At the DFT-PBEsol level, the (001) facet of IrBi2 (space group C2/m) (11.4 Å thin film) shows an average nearest-neighbor distance of 2.732 Å, a film thickness (nucleus to nucleus) of 9.689 Å and a shortest interatomic contact of 2.679 Å.
According to DFT-r2SCAN, a (110) slab of Ti$_3$TaNb (space group C2/m, No. 12) (9.6 Å film) has an average nearest-neighbor distance of 2.706 Å, a film thickness (nucleus to nucleus) of 8.643 Å and a shortest interatomic contact of 2.644 Å.